According to DD-RSH-CAM, a neutral vacancy on the Br sublattice in ordered NaBr0.25I0.75 [Pm-3m] (supercell of 32 atoms) has a calculated widest DOS gap near the Fermi level E_F of 4.124 eV, a calculated E_LUMO − E_HOMO of 1.244 eV, a net magnetic moment of the simulation cell (spin only) of 1 Bohr magnetons and a maximum atom-resolved spin moment of 0.008 Bohr magnetons.